Ga2InSb3 (P3m1), Si substituting for In, 1 in 4 | GGA-PBEsol | unit-cell parameter a: 4.422 angstrom | c-axis lattice parameter: 10.71 angstrom | mean dopant-site bond length (CN = 4): 2.625 angstrom | lattice volume change on a per-atom basis: -1.275 %
In2O3 (Pbcn), neutral O vacancy (site 1 of 2), 40-atom cell | r²SCAN | average outward breathing displacement of the defect's nearest neighbours: -0.027 angstrom | largest atomic shift in the host crystal: 0.180 angstrom
matlockite-type BaHCl, (100) surface plane, 11.1 Å thin film | GGA-PBE | ionization energy: 4.75 eV
La2O3 (P6/mmm), N substituting for O, under +2% of biaxial strain in the (0001) plane, 1 in 18 | r²SCAN | net magnetic moment of the simulation cell (spin only): 1 Bohr magnetons | maximum local spin moment: 0.550 Bohr magnetons
wurtzite GaN (P63mc), (10-10) surface, 11.2 Å film | PET-OMat-S (machine-learned potential) | surface formation energy: 1.59 J/m2
PbSnTe2 (R-3m), (11-20) surface plane, 4.5 Å thin film | GGA-PBEsol | surface formation energy: 0.26 J/m2
YTh3 (Pm-3m), (111) surface, 5.7 Å film | MACE-MPA-0 (machine-learned potential) | surface formation energy: 0.87 J/m2
BiSbSe2Te, neutral antisite bismuth on the tellurium sublattice (Bi_Te) (next to 4 Bi and 2 Sb) in a sheet, 20 atoms/cell | GGA-PBE | ionization energy: 5.16 eV